According to rev-vdW-DF2, Ru(cyclo[CH2CHCHCHCHCH])(ads) on ruthenium (10-15) has a net Bader charge on the adsorbate of -0.21 e, a work function change on adsorption (one adsorbate per 1.35 nm²) of -0.58 eV and a highest harmonic wavenumber of the adsorbate of 3071 cm-1.